DFT results

a free-standing (001) film of 8 cation layers cut from θ (C2/m) Al2O3, indexed on a 11.8 × 2.9 × 5.6 Å cell, bare; r²SCAN+rVV10 (remark: not checked against measurements); γ_surf (mean of both faces): 2.3 J/m²; energy relative to the bulk α (corundum, R-3c) phase: 385.5 meV per cation; energy of the crystal that it was cut from relative to the bulk α (corundum, R-3c) phase: 76.9 meV per cation; magnitude of the vacuum-level step across the film: 0.00 eV
a free-standing (111) film of 5 cation layers cut from monoclinic (P21/c) Hf0.5Zr0.5O2, Hf and Zr in alternate planes, with 6 H2O taken up on each face per 49 Å² cell; PBEsol on r²SCAN+rVV10 geometries (remark: the same calculation in r2SCAN+rVV10 missed its lab check); γ_surf (mean of both faces, relative to the crystal and free H2O at 0 K): -0.7 J/m²; adsorption energy per H2O relative to the bare film (negative if favorable): -1.061 eV
free-standing (111) slab of monoclinic (P21/c) HfO2 with 5 cation layers, 1 O adsorbed as peroxide per 49 Å² cell on each surface; r²SCAN+rVV10 (remark: not checked against measurements); γ_surf (mean of both faces, relative to the crystal and free O2 at 0 K): 1.8 J/m²; relative energy ΔE taking the bulk m-phase (P21/c) and isolated O2 at 0 K as zero: 547.7 meV per cation; adsorption energy per O atom as peroxide, relative to the bare film and O2 (negative if favorable): 0.230 eV; magnitude of the vacuum-level step across the film: 0.00 eV; ionisation energy change ΔIE from the bare film (bulk band-edge reference, two-face average): 0.23 eV
a free-standing (111) film of 3 cation layers cut from monoclinic (P21/c) ZrO2, with 4 H2O taken up on each face per 49 Å² cell; PBEsol on r²SCAN+rVV10 geometries (remark: the same calculation in r2SCAN+rVV10 missed its lab check); γ_surf (mean of both faces, relative to the crystal and free H2O at 0 K): -0.2 J/m²; adsorption energy per H2O relative to the bare film (negative if favorable): -1.157 eV
Ni2Si (dinickel silicide) [Pnma], (111)-oriented surface, outer planes as cut: Ni2/Si/Si/Ni at depths of 0.0/0.2/0.4/1.0 Å, axes: 5.0 × 3.7 × 7.0 Å; RPBE//rev-vdW-DF2 (remark: not checked against measurements); γ_surf (at mid-range chemical potentials): 1.9 J/m²
RuAl (ruthenium aluminide) [Pm-3m], (5 -1 1)-oriented surface, unreconstructed, vicinal to Al-ended (100), third lowest-energy edge termination in PBEsol at midway chemical potentials, whose least coordinated atom is Al with 7 neighbours, with 1 fewer Al atom per period than the crystal and its terraces would have; r²SCAN+rVV10 on rescaled PBEsol geometries (remark: not checked against measurements; run without spin, though a magnetic state lies lower); γ_surf (chemical potentials midway between the pure elements' limits): 2.3 J/m²
Al5W (10-12) surface [P6_322], outer planes as cut: AlW/Al2/AlW/Al2 at depths of 0.0/0.5/1.0/1.5 Å; rev-vdW-DF2 (remark: not checked against measurements); γ_surf (at mid-range chemical potentials): 2.3 J/m²; γ_surf (Al-poor limit): 2.3 J/m²; γ_surf (Al-rich limit): 2.4 J/m²
VSi2 (vanadium disilicide) [P6_222], (20-21)-oriented surface, outer planes as cut: VSi2/V/Si2/Si at depths of 0.0/0.6/0.7/1.2 Å; r²SCAN+rVV10//rev-vdW-DF2 (remark: not checked against measurements); γ_surf: 2.7 J/m²
VAl3 (vanadium trialuminide) [I4/mmm], (213)-oriented surface, outer planes as cut: Al/Al/Al/V at depths of 0.0/0.4/0.7/1.1 Å, axes: 3.8 × 3.8 × 8.3 Å; rev-vdW-DF2 (remark: not checked against measurements); γ_surf (at mid-range chemical potentials): 1.9 J/m²; γ_surf (Al-poor limit): 2.0 J/m²; γ_surf (Al-rich limit): 1.8 J/m²
TiSi2 [Fddd], (111) surface, outer planes as cut: Si/Si/Si/Ti at depths of 0.0/0.3/1.2/1.5 Å, axes: 4.8 × 8.3 × 8.5 Å; rev-vdW-DF2 (remark: not checked against measurements); γ_surf (at mid-range chemical potentials): 2.0 J/m²; γ_surf (Si-poor limit): 2.1 J/m²; γ_surf (Si-rich limit): 2.0 J/m²
free-standing SnO2(101) thin film (rutile, P42/mnm, 5 cation layers), pristine surface; LDA on r²SCAN+rVV10 geometries (remark: not checked against measurements); γ_surf (mean of both faces): 1.8 J/m²; relative energy with respect to the bulk rutile phase (P42/mnm): 611.4 meV per cation; magnitude of the vacuum-level step across the film: 0.00 eV
free-standing TiO2(100) thin film (rutile, P42/mnm, 6 cation layers), 3 adsorbed H2O per face in a 2×2 cell (54 Å²); PBEsol on r²SCAN+rVV10 geometries (remark: the same calculation in r2SCAN+rVV10 missed its lab check); γ_surf (mean of both faces, relative to the crystal and free H2O at 0 K): -0.1 J/m²; adsorption energy per H2O relative to the bare film (negative if favorable): -1.067 eV
Mo [Im-3m], (901) surface, unreconstructed, vicinal to (100); r²SCAN+rVV10 on rescaled PBEsol geometries (remark: not checked against measurements); γ_surf: 3.8 J/m²; vs measured: Mo (Im-3m): mean surface energy = 1.96 J/m² (solid-vapor, at the melting point)
Ir (iridium) [Fm-3m], (553)-oriented surface, vicinal to (111), no surface reconstruction; LDA on rescaled PBEsol geometries (remark: not checked against measurements); γ_surf: 3.1 J/m²
CoSi2 (cobalt disilicide), (153)-oriented surface, CaF₂ structure, non-reconstructed, cut off-axis from (111), complete Si–Co–Si sandwich atop each terrace, step-edge termination with the third lowest PBEsol energy midway between the Si-rich and Co-rich limits, fewest neighbors on Co (4), 1 fewer Si per edge repeat than bulk and terraces account for; r²SCAN+rVV10 on rescaled PBEsol geometries (remark: not checked against measurements); γ_surf (chemical potentials midway between the pure elements' limits): 2.6 J/m²
HfSi (hafnium monosilicide) [Pnma], (100)-oriented surface, outer planes as cut: Hf/Hf/Si/Si at depths of 0.0/1.0/1.9/2.5 Å, axes: 6.9 × 3.8 × 5.2 Å; RPBE//rev-vdW-DF2 (remark: not checked against measurements); γ_surf (at mid-range chemical potentials): 2.8 J/m²